Computed values

## tetragonal (P42/nmc) Hf0.5Zr0.5O2 with Sc on 3.12% of the cation sites and F on 1.56% of the anion sites, stress-free, one quasi-random Zr16Hf15ScO63F cell
r2SCAN+rVV10 results
remark: not checked against measurements
polycrystalline bulk modulus in the Hill approximation: 197 GPa
G_VRH: 70 GPa

## monoclinic P21/c HfO2 co-doped with La (9.38%) and V (9.38%) on the cation sublattice, stress-free, one quasi-random Hf26La3V3O64 cell
r2SCAN+rVV10 results
remark: not checked against measurements
polycrystalline bulk modulus in the Hill approximation: 154 GPa
G_VRH: 74 GPa

## monoclinic (P21/c) ZrO2 with Tm on 6.25% of the cation sites and compensating vacancies on 1.56% of the O sites, stress-free, one quasi-random Zr30Tm2O63 cell
r2SCAN+rVV10 results
remark: not checked against measurements
polycrystalline bulk modulus in the Hill approximation: 171 GPa
G_VRH: 90 GPa

## monoclinic P21/c HfO2 co-doped with Y (6.25%) and Mo (3.12%) on the cation sublattice, stress-free, one quasi-random Hf29Y2MoO64 cell
r2SCAN+rVV10 results
remark: not checked against measurements
polycrystalline bulk modulus in the Hill approximation: 177 GPa
G_VRH: 98 GPa

## P21/c HfO2 with 6.25% of the cations replaced by Na, charge-balanced by O vacancies at 4.69% site concentration, stress-free, one quasi-random Hf30Na2O61 cell
r2SCAN+rVV10 results
remark: not checked against measurements
polycrystalline bulk modulus in the Hill approximation: 197 GPa
G_VRH: 92 GPa

## monoclinic P21/c Hf0.5Zr0.5O2 co-doped with Sc (9.38%) and P (9.38%) on the cation sublattice, stress-free, one quasi-random Hf13Zr13Sc3P3O64 cell
r2SCAN+rVV10 results
remark: not checked against measurements
polycrystalline bulk modulus in the Hill approximation: 174 GPa
G_VRH: 77 GPa

## monoclinic P21/c Hf0.5Zr0.5O2 co-doped with Ge (3.12%) and Ce (3.12%) on the cation sublattice, stress-free, one quasi-random Hf15Zr15GeCeO64 cell
r2SCAN+rVV10 results
remark: not checked against measurements
polycrystalline bulk modulus in the Hill approximation: 198 GPa
G_VRH: 87 GPa

## polar orthorhombic (Pca21) ZrO2 with Sc on 12.5% of the cation sites and W on 6.25% of the cation sites, stress-free, one quasi-random Zr26Sc4W2O64 cell
DFT-HSE06 results
remark: not checked against measurements
polycrystalline bulk modulus in the Hill approximation: 170 GPa
G_VRH: 95 GPa

## polar Pca2₁ ZrO2 with cation-site Al and anion-site H fractions of 3.12% and 1.56% respectively, stress-free, one quasi-random Zr31AlO63H cell
DFT-r2SCAN results
remark: not checked against measurements
polycrystalline bulk modulus in the Hill approximation: 198 GPa
G_VRH: 102 GPa

## polar orthorhombic (Pca21) HfO2 with Mg on 3.12% of the cation sites and Nb on 6.25% of the cation sites, stress-free, one quasi-random Hf29Nb2MgO64 cell
DFT-r2SCAN results
remark: not checked against measurements
polycrystalline bulk modulus in the Hill approximation: 210 GPa
G_VRH: 113 GPa

## Sc-substituted polar orthorhombic Hf0.75Zr0.25O2 with Sc on 12.5% of cation sites and 3.12% of the O sites vacant to compensate it, stress-free, one quasi-random Hf21Zr7Sc4O62 cell
DFT (LDA) results
remark: not checked against measurements; the polar phase is strongly distorted
polycrystalline bulk modulus in the Hill approximation: 228 GPa
G_VRH: 94 GPa

## polar orthorhombic (Pca21) HfO2 with N on 3.12% of the anion sites and H on 3.12% of the anion sites, stress-free, Hf32O60N2H2 cell
DFT-PBEsol results
remark: not checked against measurements
polycrystalline bulk modulus in the Hill approximation: 221 GPa
G_VRH: 110 GPa